Simulation summary

near-interface H interstitial in SiO2/Si(110), 5.2 Å into the amorphous SiO2 from interface 2, bonded to 1 O at charge +1, bonded to 1 Si at charge -1; HSE06 (remark: one site in one model; a lower state of another sort isn't counted; its depth differs with its charge; this method missed its lab check); effective correlation energy U (charge 0) -1.33 eV
peroxo species hosting self-trapped holes (charge state +2) in amorphous In-Ga-Zn-O (cation composition 1:1:2), on atoms within a few Å of an O site at the top of the valence band, originally bonded to Zn at 1.93 Å, Zn at 1.97 Å, Zn at 1.98 Å, Zn at 2.04 Å; DD-PBE0 (remark: a learned potential made the glass; not checked against measurements, and a related check on crystals missed; a single hole may be bound too weakly; one site in one model); effective correlation energy U -1.14 eV
O at an interstitial site in low-density amorphous InGaZnO4, ρ = 5.24 g cm⁻³, at a site where it rests at charge 0 as a peroxide ion, with O bonded to Ga at 1.89 Å, Zn at 2.11 Å, and O bonded to Ga at 1.93 Å, Zn at 2.18 Å; HSE06 (remark: a learned potential made the glass; not checked against measurements, and a related check on crystals missed; a single hole may be bound too weakly; one site in one model; a lower form of another sort isn't counted); effective correlation energy U -1.67 eV
interstitially incorporated C close to where the SiO2 film meets the 4H-SiC(1-100) substrate, 1.1 Å into the amorphous SiO2 from interface 1, bonded to 1 C + 1 O at charge +2, bonded to 1 O + 2 Si at charge -2; r²SCAN (remark: one site in one model; includes a wider rearrangement of the stack; the defect moves or rebonds away from this site; the same calculation in HSE06 missed its lab check); effective correlation energy U (charge +1) 0.30 eV; effective correlation energy U (charge -1) 0.92 eV